formula	space group	functional	minimum distance from Ti to its nearest neighbors [Å]	maximum distance from Ti to its first-shell neighbors [Å]
TiSn3S4Se4	Pm	r²SCAN+rVV10	2.427	2.661